Computed values

zinc blende gallium bismuthide, -3% isotropic strain within the (110) plane by r²SCAN => DOS near E_F (about ±0.2 eV) 0.076 states/eV per atom
Cr2AlTaSe6 (R3) by LDA => DOS near E_F (about ±0.2 eV) 0.374 states/eV per atom, spin polarisation near the Fermi level -7.56 %, maximum site-projected spin moment 2.521 μB
tetragonal Co2 O6 Sr1 Zr1 (No. 123), under 9 GPa pressure by optB88-vdW (remark: doubtful) => DOS near E_F (about ±0.2 eV) 0.409 states/eV per atom
monoclinic ordered PtNiSi0.5Ge1.5 (No. 6), +3% isotropic strain within the (010) plane by WC => DOS near E_F (about ±0.2 eV) 0.332 states/eV per atom
dhcp gold, +1.5% [0001] uniaxial strain by PW91 (remark: doubtful: the k-mesh, or the interpolation on it, may be too coarse) => DOS near E_F (about ±0.2 eV) 0.292 states/eV per atom
cubic Ti1 V2 (No. 227), +1.5% [111] uniaxial strain by MS2 => DOS near E_F (about ±0.2 eV) 2.642 states/eV per atom
rhombohedral C4 Nb2 Ta1 V1 (No. 160), +1% [0001] uniaxial strain by optB88-vdW => DOS near E_F (about ±0.2 eV) 0.408 states/eV per atom
hexagonal N5 V1 W4 (No. 187) by GGA-PBE => DOS near E_F (about ±0.2 eV) 0.459 states/eV per atom